Ca2ScCu9 in C2/m, monoclinic / r2SCAN+D3(BJ)-ATM / formation energy per atom: -0.1 eV per atom
RuSn4(110) surface in Ccce, orthorhombic, slab thickness = 5.5 Å / r2SCAN (remark: doubtful: the reference from which the result counts may be unsound) / surface energy: 0.6 J/m2
AgSbSe in Pnma, orthorhombic / r2SCAN / unit-cell parameter a: 12.83 angstrom / b-axis length: 4.337 angstrom / lattice constant c: 6.368 angstrom / ρ: 5.785 g/cc / mean nearest-neighbour distance: 2.594 angstrom / minimum atomic pair distance r_min: 2.570 angstrom
VW5N6 in P-6m2, hexagonal / r2SCAN+SOC / density of states within about 0.4 eV of the Fermi energy: 0.494 states/eV per atom
Mn2IrCo2PtGa2 in P-4m2, tetragonal / BEEF-vdW / density of states within about 0.4 eV of the Fermi energy: 0.430 states/eV per atom / degree of spin polarisation around E_F: 56.17 % / largest local magnetic moment (spin contribution): 3.267 μB
PbHgSeS in Pm, monoclinic / HSE06 / mixing energy relative to PbHgS2 and PbHgSe2 in the P3m1 structure: 4.602 meV atom⁻¹
AuGaBrI3 in P1, triclinic, free-standing 2D crystal, number of layers: 2 / PET-OMat-S+D3(BJ) (machine-learned potential) / cleaving energy: 0.2 J/m2
CsK2InBr4 in I4/mmm, tetragonal / LDA / G_VRH: 9.06 GPa / VRH Young's modulus: 24.05 GPa / elastic stiffness constant C11: 55.56 GPa / elastic stiffness constant C12: 6.22 GPa / elastic stiffness constant C13: 7.11 GPa / elastic stiffness constant C33: 57.65 GPa